Computed values

Mg<sub>6</sub>RhSb<sub>2</sub> in P-62m, hexagonal by DFT-r2SCAN => density of states at the Fermi level with spin-orbit coupling 0.36 per eV per atom
RuPt<sub>2</sub> in I4/mmm, tetragonal by DFT-r2SCAN => density of states at the Fermi level with spin-orbit coupling 1.24 per eV per atom, cohesive energy with SOC 5.46 eV/atom
Sr<sub>2</sub>Pt<sub>3</sub> in Cmce, orthorhombic by DFT-r2SCAN => density of states at the Fermi level with spin-orbit coupling 0.27 per eV per atom
AuIn<sub>3</sub>Sn in C2/m, monoclinic by DFT-r2SCAN => density of states at the Fermi level with spin-orbit coupling 0.41 per eV per atom
ordered SrPd<sub>2</sub>Sn<sub>1.5</sub>Ge<sub>0.5</sub> in P-4m2, tetragonal by DFT-r2SCAN => density of states at the Fermi level with spin-orbit coupling 0.49 per eV per atom
Mg4Pt2In3 in C2/m by DFT-r2SCAN => density of states at the Fermi level with spin-orbit coupling 0.25 per eV per atom
Zr<sub>2</sub>PdAu in P4/mmm, tetragonal by DFT-r2SCAN => density of states at the Fermi level with spin-orbit coupling 0.96 per eV per atom
TlPbGeTe<sub>3</sub> in P2<sub>1</sub>/m, monoclinic by r²SCAN+rVV10 => density of states at the Fermi level with spin-orbit coupling 0.16 per eV per atom
ScPt9Al2 in P4/mmm by DFT-r2SCAN => density of states at the Fermi level with spin-orbit coupling 0.64 per eV per atom, cohesive energy with SOC 5.62 eV/atom
Ca<sub>2</sub>Pt<sub>4</sub>Zn<sub>3</sub>In in P-4m2, tetragonal by DFT-r2SCAN => density of states at the Fermi level with spin-orbit coupling 0.34 per eV per atom
Bi<sub>2</sub>CoO<sub>6</sub> in Pnnm, orthorhombic by r²SCAN+U => density of states at the Fermi level with spin-orbit coupling 0.26 per eV per atom
Y<sub>2</sub>Ta<sub>2</sub>C<sub>3</sub> in C2/m, monoclinic by DFT-r2SCAN => density of states at the Fermi level with spin-orbit coupling 0.43 per eV per atom, cohesive energy with SOC 7.19 eV/atom
hollandite-type KIr<sub>4</sub>O<sub>8</sub> in I4/m, tetragonal by DFT-r2SCAN => density of states at the Fermi level with spin-orbit coupling 0.37 per eV per atom, cohesive energy with SOC 4.81 eV/atom
V<sub>8</sub>WMo<sub>4</sub> in Cm, monoclinic by DFT-r2SCAN => density of states at the Fermi level with spin-orbit coupling 0.93 per eV per atom
Mg4PtZn2 in R-3m by DFT-r2SCAN => density of states at the Fermi level with spin-orbit coupling 0.27 per eV per atom, cohesive energy with SOC 2.44 eV/atom
Sc<sub>3</sub>Pt<sub>2</sub>Ag<sub>3</sub> in P-62m, hexagonal by DFT-r2SCAN => density of states at the Fermi level with spin-orbit coupling 0.72 per eV per atom